Fr2PdSe2 (Immm), Cl substituting for Se, 1 in 14
functional: DFT-HSE06
theoretical maximum bandgap in the neighbourhood of the Fermi energy: 1.115 eV
theoretical electronic gap between occupied and empty levels: 1.115 eV
net spin magnetic moment per cell: 1 μB
largest local spin magnetic moment μ_spin: 0.522 μB